Computed values

[GGA-PBEsol] AlAs (F-43m, #216), under (001)[110] shear, all other stress components relaxed: true shear stress (at 21% shear strain) = 9.44 GPa, true shear stress (at 24.5% shear strain) = 10.3 GPa, true shear stress (at 28% shear strain) = 10.9 GPa, true shear stress (at 29.9% shear strain) = 10.9 GPa, true shear stress (at 31.5% shear strain) = 10.9 GPa, true shear stress (at 33.2% shear strain) = 10.6 GPa
[r²SCAN+rVV10] β-Si3N4(0001) with surface densities of 6.0 nm⁻² for NH2 and 6.0 nm⁻² for NH, gain peak (mostly the N-H stretch of hydrogen-bonded NH2 bonded to Hf and Si) in the infrared difference spectrum (after less before, reacting groups only, field normal to the surface, 20 cm-1 line width) of the step N-H* + HfI4 → N-HfI3* + HI, 1.5 nm² surface cell (remark: such values missed their lab check in r2SCAN+rVV10; the product may have lower forms): harmonic wavenumber = 3204 cm-1